DFT results

Crystal  Space group  Method  Result
ZnHf₂O₅ (110) surface  Cmcm  r²SCAN  E_surf 0.92 J/m2
Cr₂O(SO₄)₂  C2/c  r2SCAN+U  bulk elastic modulus 77 GPa